Simulation summary

We ran LDA + Landauer transport on cobalt substituted for silicon at the (011) twin boundary in MnP-structured NiSi (segregant areal density 1.51 nm^-2) (remark: the same calculation in r2SCAN missed its lab check on pure metals' clean boundaries; the solute hardly binds there; the solute's site lies off the boundary plane; what a magnetic solute adds depends strongly on the functional; may not be converged) and found that its specific resistance of one spin channel alone (spin up) is 4.68 fΩ m² and its specific resistance of one spin channel alone (spin down) is 4.45 fΩ m². We ran LDA + Landauer transport on Mn at the Σ11(113)[1-10] STGB in bcc Mo (dopant on Mo site, 3.04 dopant atoms/nm²) (remark: the same calculation in r2SCAN missed its lab check on pure metals' clean boundaries; the functionals differ widely on the added resistance; what a magnetic solute adds depends strongly on the functional; the functionals differ on the solute's moment; may not be converged; its magnetic state is unsure) and found that its specific resistance of one spin channel alone (spin up) is 1.70 fΩ m² and its specific resistance of one spin channel alone (spin down) is 1.70 fΩ m².